- La4B2N5 (C2/m), neutral N interstitial, 33-atom cell, from the pure elements: optB88-vdW (remark: doubtful: it includes the strain energy of another functional's geometry) formation energy 0.61 eV
- tetragonal Au4Cu4Sn(001) (No. 87), 4.3 Å thin film: r2SCAN (remark: doubtful) density of states within about 0.2 eV of the Fermi level 0.341 states/eV per atom
- tetragonal BaZnAlSi2 (No. 119), V_Al×, relative to the pure elements, supercell of 25 atoms: r2SCAN formation energy -0.33 eV
- hexagonal ZrPdSn(10-10) (No. 194), 12.1 Å thin film: HSE06 density of states within about 0.2 eV of the Fermi level 0.578 states/eV per atom
- monoclinic TiZr2TaSe8 (No. 12): rev-vdW-DF2 volume 23.3 Å³/atom
- tetragonal Ni6SiS2(100) (No. 107), 5.2 Å thin film: PBEsol density of states within about 0.2 eV of the Fermi level 0.853 states/eV per atom
- monoclinic Si8CGe7 (No. 8), H_i×, calculated in a cell of 32 atoms: HSE06 density of states within about 0.4 eV of the Fermi level 0.079 states/eV per atom
- orthorhombic Ni5Ge (No. 65): HSE06 theoretical band gap 0.00 eV
- rhombohedral SrLa2HfO6 (No. 146), V_La× (site 1 of 2), relative to the pure elements, supercell of 40 atoms: HSE06 (remark: doubtful: it includes the strain energy of another functional's geometry) formation energy 12.43 eV
- Cr5Al (P4/mmm): PBEsol (remark: doubtful) volume 11.9 Å³/atom
- Ti2GaN (P63/mmc), (10-10) surface, 7.7 Å film: HSE06 (remark: doubtful: it includes the strain energy of another functional's geometry) surface energy 2.70 J/m2
- monoclinic BiIn3Te6 (No. 11), free-standing 2D crystal, layer number N = 1: r2SCAN ionization potential 4.59 eV
- tetragonal Fe4Pt5Ni4 (No. 87): PET-OMat-S (machine-learned potential) volume 12.7 Å³/atom
- rhombohedral magnesium telluride (MgTe) (No. 160): r2SCAN lattice constant a 4.576 Å, lattice constant c 33.56 Å
- triclinic Ta9Re2Si16 (No. 1), dopants far apart: PBEsol density of states within about 0.4 eV of the Fermi level 0.393 states/eV per atom, interaction energy of the pair (negative for attraction) -0.256 eV
- tetragonal Sc3BiTe2(100) (No. 139), 8.3 Å thin film: HSE06 (remark: doubtful: it includes the strain energy of another functional's geometry) surface energy 0.75 J/m2